With r²SCAN on HSE06 geometries, we obtain for a lithium–gallium defect pair (Li_Al–Ga_Al) in wurtzite AlN (charge 0, spin 1, about Cs symmetry, nucleus: N with 2 Al at 1.89 Å, 1 Ga at 1.93 Å and 1 Li at 2.27 Å, 3.46 Å from the atom with the most spin) (remark: in a test radical the isotropic part was over 25% off the all-electron value) an isotropic part of the nitrogen-14 hyperfine tensor of 20.7 MHz and a ¹⁴N dipolar HFCC A_dip (A∥ = A_iso + 2A_dip) of 15.7 MHz.
With DD-PBE0 on HSE06 geometries, we obtain for gallium-site potassium (K_Ga) in wurtzite GaN (charge 0, spin 1, about Cs symmetry, nucleus: N with 4 Ga at 1.93 to 1.96 Å, 2.83 Å from the atom with the most spin, mean of 2 alike) an isotropic part of the nitrogen-14 hyperfine tensor of 2.59 MHz, a ¹⁴N dipolar HFCC A_dip (A∥ = A_iso + 2A_dip) of 1.40 MHz, a ¹⁴N nuclear quadrupole coupling constant of -0.16 MHz and a spin-up minus spin-down electron count in the atom's Voronoi cell of 0.049 electrons.